Computed values

Task: estimate the BEEF-vdW result for the (010) surface of USi (space group Pnma) (3.5 Å film).
Answer: electronic DOS in a window of about ±0.2 eV centered on the Fermi energy 1.262 states/eV per atom, DOS spin polarization near E$_{F}$ 89.29 % and largest on-site spin moment 2.987 μ_B

Q: What does DFT-LDA give for Vac$_{Zr}^{×}$ (next to 2 In and 10 Zr) in Zr-In compound Zr$_{7}$In (space group #225) (32-atom cell, In-rich) (remark: doubtful: it includes the strain energy of another functional's geometry)?
A: The E$_{f}$ is 2.33 eV.

Q: What does PET-OMat-S (machine-learned potential) give for the (110) surface plane of Cu-In-Sn compound CuInSn$_{2}$ (space group #123) (6.8 Å film)?
A: The E$_{surf}$ is 0.31 J/m^2.

Q: What does hybrid DFT (HSE06) give for the (010) surface plane of scandium molybdenum boride ScMoB$_{2}$ (space group #38) (8.1 Å film)?
A: The calculated energy gap is 0.00 eV.

Task: estimate the DFT (r2SCAN) result for a neutral Ta vacancy in Ta2RuCo3 (space group P63/mmc) (36-atom cell).
Answer: electronic DOS in a window of about ±0.4 eV centered on the Fermi energy 1.065 states/eV per atom, DOS spin polarization near E$_{F}$ -20.47 %, net μ$_{spin}$ per cell 24.87 μ_B and largest on-site spin moment 1.579 μ_B

Q: What does PET-OMAD-S (machine-learned potential) give for Ag$_{Zn}$ in Mg-Zn-Ga compound MgZnGa (space group #187) (1 in 12) (remark: doubtful: the cell's symmetry or starting geometry may have kept it from a lower structure)?
A: The energy of substitution is -0.31 eV.

Task: estimate the PET-OMat-S (machine-learned potential) result for the Al-Mo-W compound Al$_{2}$Mo$_{3}$W$_{2}$ (space group #166).
Answer: volume per atom 15.7 A^3/atom

Q: What does DFT (r2SCAN) give for a neutral Pt-on-Mn antisite (site 2 of 2) in Mn3PtN (space group P-4m2) (40-atom cell)?
A: The electronic DOS in a window of about ±0.4 eV centered on the Fermi energy is 0.398 states/eV per atom, the DOS spin polarization near E$_{F}$ is -1.78 %, the net μ$_{spin}$ per cell is 4.594 μ_B and the largest on-site spin moment is 3.487 μ_B.

Q: What does r2SCAN+rVV10 give for Nb$_{Si}$ in tetragonal SiS$_{2}$ (space group #122) (1 in 8)?
A: The net μ$_{spin}$ per cell is 1 μ_B and the largest on-site spin moment is 0.599 μ_B.

Q: What does DFT (PBEsol) give for Sb$_{Ge}$ (site 4 of 5) in SnGe$_{8}$Si$_{3}$ (space group #5) (1 in 24)?
A: The calculated HOMO-LUMO energy gap ΔE$_{HL}$ is 0.000 eV.

Q: What does DFT (r2SCAN) give for the (001) surface plane of palladium boride Pd$_{2}$B (space group #58) (7.8 Å film)?
A: The mean NN distance is 2.072 Å, the z$_{max}$ − z$_{min}$ of the slab's atomic positions is 6.115 Å and the shortest nearest-neighbor distance is 2.043 Å.

Q: What does r2SCAN+SOC give for Sb$_{Si}$ (site 2 of 2) in W$_{2}$TiSi$_{2}$C$_{5}$ (space group #156) (1 in 8)?
A: The electronic DOS in a window of about ±0.4 eV centered on the Fermi energy is 0.357 states/eV per atom.

Q: What does DFT-LDA give for Vac$_{Sr}^{×}$ (site 4 of 4) in strontium indium oxide Sr$_{7}$In$_{3}$O$_{2}$ (space group #10) (24-atom cell)?
A: The electronic DOS in a window of about ±0.4 eV centered on the Fermi energy is 0.534 states/eV per atom.

Task: estimate the GFN1-xTB (tight binding) result for CSiGe2 (space group Pmn21).
Answer: volume per atom 17.6 A^3/atom

Task: estimate the r2SCAN+D3(BJ) result for Bi$_{Te}$ in SnTeS$_{4}$ (space group #31) (1 in 4).
Answer: lattice parameter a 3.722 Å, unit-cell edge length b 6.515 Å, length of lattice vector c 11.87 Å, ⟨d$_{NN}$⟩ (dopant site, 6-fold coordination) 2.735 Å and ΔV/V (per-atom volumes) 0.353 %

Task: estimate the r2SCAN+SOC result for La$_{Sr}$ in Sr-Y-Zn-Ga compound SrYZn$_{2}$Ga$_{2}$ (space group #12) (1 in 4).
Answer: electronic DOS in a window of about ±0.4 eV centered on the Fermi energy 0.382 states/eV per atom

Task: estimate the PET-MAD-S 1.6 (machine-learned potential) result for the (11$\bar{2}$0) surface plane of cadmium mercury zinc selenide CdHg$_{2}$Zn$_{2}$Se$_{5}$ (space group #160) (4.2 Å film).
Answer: E$_{surf}$ 0.24 J/m^2

Task: estimate the r2SCAN+D3(BJ)+SOC result for the (110) surface plane of Ag-Cu compound Ag$_{3}$Cu$_{2}$ (space group #99) (4.0 Å film) (remark: doubtful: it includes the strain energy of another functional's geometry).
Answer: E$_{surf}$ 1.53 J/m^2

Q: What does hybrid DFT (HSE06) give for Vac$_{Al}^{×}$ in Sc-Ga-Al compound Sc$_{2}$Ga$_{2}$Al (space group #127) (30-atom cell, from the pure elements) (remark: doubtful: it includes the strain energy of another functional's geometry)?
A: The E$_{f}$ is 2.09 eV.

Task: estimate the rMS-RPBEl result for the (010) surface plane of SrAuSbSe$_{3}$ (space group #11) (6.0 Å film).
Answer: E$_{vac}$ − E$_{VBM}$ 4.60 eV

Q: What does DFT (r2SCAN) give for GeSiC$_{3}$ (space group #44)?
A: The lattice parameter a is 2.804 Å, the unit-cell edge length b is 16.15 Å and the length of lattice vector c is 4.393 Å.

Q: What does HSE12s give for the (110) surface plane of L21 ZrCo$_{2}$Al (4.2 Å film) (remark: doubtful: it includes the strain energy of another functional's geometry)?
A: The E$_{surf}$ is 2.06 J/m^2.

Task: estimate the hybrid DFT (HSE06) result for the (010) surface of Ag2SiTe3 (space group P21/c) (3.6 Å film).
Answer: calculated energy gap 2.16 eV

Task: estimate the DFT (PBEsol) result for a slab cut parallel to the (100) plane of Mn-Au compound MnAu$_{3}$ (about 8 Å thick, with Ag for the outermost Au).
Answer: calculated energy gap 0.00 eV